First-principles data

crystal & symmetry & case & theory & remark & electron affinity [eV] \\
\hline
sanbornite (barium disilicate) & - & (210)-oriented surface, terminated by half a layer of O, with O and Ba beneath, from the bulk band edges & r2SCAN & - & 1.8 \\
La2O2Se (lanthanum oxyselenide) & P-3m1 & (0001)-oriented surface, O-terminated, with La beneath, from the bulk band edges & r2SCAN & - & 1.8 \\
GeAsSe & C2/m & (100)-oriented surface, Se-terminated, with As beneath, from the bulk band edges & HSE06 & - & 4.1 \\
NdSBr & P2_1/c & (10-1)-oriented surface, Br-terminated, with Nd beneath, from the bulk band edges & HSE06 & 4f levels left out & 3.0 \\